ordered Zr0.5Ti0.5Si (Pmn21) by PET-MAD-S 1.6 (machine-learned potential) → volume 16 Å³/atom